Calculated properties

| crystal | case | theory | workfunction [eV] |
|---|---|---|---|
| Al₅Pd₂Zr | film, in (100) orientation,, about 10 Å thick, orientation given in the ordered crystal's axes, with indium in place of the outermost aluminum | DFT-HSE06 | 4.2 |